Calculated properties

When C20H10O2 [C2/c] is calculated with HSE, the calculated band gap Eg is 2.55 eV.
We ran r²SCAN on LaNi5B2 [Immm] and found that its ρλ figure of merit along the worst transport axis is 17.3 ×10⁻¹⁶ Ω m².
When FeNi2Au [Pmmm] is calculated with r²SCAN, the μ_0M_s is 1.04 T and the spin polarization of the density of states at the Fermi level is -42 %.
When Y3Rh4P4 [Immm] is calculated with r²SCAN, the intraband plasma frequency is 2.76 eV, the rms electron group velocity at EF is 3.57 ×10⁵ m/s, the λ × ρ0 is 25.0 ×10⁻¹⁶ Ω m², the smallest principal plasma frequency is 1.90 eV, the maximum plasma energy ħω_p is 3.51 eV and the figure of merit ρλ along the optimal transport axis is 16.3 ×10⁻¹⁶ Ω m².
When half-Heusler ZrRuSb is calculated with r²SCAN, the CIELAB lightness L* is 66, the CIELAB a* is -6, the CIELAB b* is -17 and the chroma C* is 18.
We ran r²SCAN on Na2Si3O7·H2O [P21/c] and found that its r2SCAN band gap before spin-orbit correction is 5.28 eV.
When Cs3CuBr5 [Ibam] is calculated with r2SCAN+rVV10, the distance between the nearest copper and bromine atoms is 2.38 Å and the distance between the nearest cesium and bromine atoms is 3.48 Å.
We ran r2SCAN+rVV10 on Na2AgPaTe4 [P2/m] and found that its energy above the ground-state hull is 64 meV per atom, its cohesive energy of the solid is 3.63 eV atom⁻¹, its calculated density is 6.19 g/cm3 and its formation enthalpy with spin-orbit coupling is -0.851 eV atom⁻¹.
We ran r²SCAN on MnAu12Zn3 [P-6m2] and found that its Mn 3d orbital occupancy per atom is 5.4, its mean energy of the filled manganese 3d states measured from the Fermi level is -3.85 eV, its Au 5d orbital occupancy per atom is 9.8, its mean energy of the filled gold 5d states measured from the Fermi level is -4.77 eV, its Zn 3d orbital occupancy per atom is 10 and its mean energy of the filled zinc 3d states measured from the Fermi level is -7.81 eV.
When RbCrIO6 [C2] is calculated with r²SCAN, the modulus of the chromium nuclear quadrupole coupling e²Qq/h is 25.8 MHz, the highest zero-field quadrupole resonance frequency of the Cr nuclei is 12.9 MHz, the EFG tensor eigenvalue Vzz for I is 10.4 ×10²¹ V/m², the EFG asymmetry parameter η at the I site is 0.10, the modulus of the iodine nuclear quadrupole coupling e²Qq/h is 173 MHz and the highest zero-field quadrupole resonance frequency of the I nuclei is 51.7 MHz.
We ran r2SCAN+rVV10 on C14H15NO6 [P-1] and found that its average C Bader charge is 0.32 e, its average H Bader charge is 0.06 e, its average O Bader charge is -0.95 e and its average N Bader charge is 0.35 e.
When the 99Ru Mössbauer spectrum of Sc3Ru3GeAs2 [P-62m] is calculated with r²SCAN, the Ru IS vs. Ru metal is -0.46 mm/s, the e²qQ for Ru is 0.21 mm/s, the EFG tensor eigenvalue Vzz for Ru is 2.71 ×10²¹ V/m² and the EFG asymmetry parameter η at the Ru site is 0.23.
When Nb6AlTe [Pm-3] is calculated with r²SCAN, the shortest Nb–Nb distance is 2.57 Å, the distance between the nearest niobium and aluminum atoms is 2.91 Å and the distance between the nearest niobium and tellurium atoms is 2.93 Å.
We ran r²SCAN on K4Sc3PaS8 [R-3m] and found that its magnitude of the spin contribution to the protactinium magnetic moment in the presence of SOC is 0.90 Bohr magnetons and its net spin moment μS from a spin-orbit calculation is 1.66 μB per formula unit.
We ran r²SCAN on Pb4Zr3TiO12 [Pm] and found that its Pb 6s orbital occupancy per atom is 1.8, its Pb 6s-band center vs. VBM (occupied states) is -5.49 eV, its Pb 6p orbital occupancy per atom is 0.9, its Pb 6p-band center vs. VBM (occupied states) is -2.89 eV, its Zr 4d orbital occupancy per atom is 1.8 and its Zr 4d-band center vs. VBM (occupied states) is -3.28 eV.
When BaAu6In4 [P-6] is calculated with r²SCAN, the Ba 5d projected DOS at the Fermi level (states/eV per Ba atom) is 0.68, the Au 5d projected DOS at the Fermi level (states/eV per Au atom) is 0.11, the In 5s projected DOS at the Fermi level (states/eV per In atom) is 0.13 and the In 5p projected DOS at the Fermi level (states/eV per In atom) is 0.54.
We ran r2SCAN+U on goethite (FeO(OH)) and found that its K/G is 1.73, its P-wave velocity VP is 7.16 km s⁻¹, its transverse speed of sound is 4.09 km s⁻¹, its mean sound speed is 4.55 km s⁻¹, its T_Debye is 658 K and its theoretical minimum κL is 2.0 W/mK.
When Ba3As4O [P21/c] is calculated with r2SCAN+rVV10 shifted to the HSE06 gap, the RI at 589 nm (close to the ab-plane normal) is 3.14, the RI at 589 nm (along b) is 3.21 and the refractive index at 589 nm in a direction 3° from the a axis is 4.00.
We ran r²SCAN on La2Pd4SbAs3 [P-4m2] and found that its modulus of the antimony nuclear quadrupole coupling e²Qq/h is 249 MHz and its highest zero-field quadrupole resonance frequency of the Sb nuclei is 74.7 MHz.
When Na2MnNpCl8 [P2/m] is calculated with r2SCAN+U+rVV10, the calculated lowest direct bandgap is 1.28 eV and the bandgap calculated with spin–orbit coupling (SOC) is 1.24 eV.
We ran HSE on Ba13Sn8Si6P22 [I-42m] and found that its calculated lowest direct bandgap is 1.49 eV, its bandgap calculated with spin–orbit coupling (SOC) is 1.38 eV and its calculated minimum vertical band gap in the presence of SOC is 1.48 eV.
We ran r²SCAN on Ba2(BO3)Br [P-3m1] and found that its Ba 5p orbital occupancy per atom is 5.9, its Ba 5p-band center vs. VBM (occupied states) is -11.18 eV, its B 2p orbital occupancy per atom is 1.0, its B 2p-band center vs. VBM (occupied states) is -3.89 eV, its O 2p orbital occupancy per atom is 5.2 and its O 2p-band center vs. VBM (occupied states) is -2.28 eV.
When SrCaPd2As2 [P-3m1] is calculated with r²SCAN (remark: metallic, and in good metals electrons carry most of the heat), the K/G is 2.41, the P-wave velocity VP is 4.35 km s⁻¹, the transverse speed of sound is 2.25 km s⁻¹, the mean sound speed is 2.52 km s⁻¹, the T_Debye is 265 K and the theoretical minimum κL is 0.62 W/mK.
When ordered Ta0.0625Nb0.9375 [Cmmm] is calculated with r²SCAN, the 11 component of the elastic stiffness tensor in Voigt notation is 257 GPa, the 12 component of the elastic stiffness tensor in Voigt notation is 138 GPa, the 13 component of the elastic stiffness tensor in Voigt notation is 135 GPa, the 22 component of the elastic stiffness tensor in Voigt notation is 208 GPa, the 23 component of the elastic stiffness tensor in Voigt notation is 181 GPa and the 33 component of the elastic stiffness tensor in Voigt notation is 215 GPa.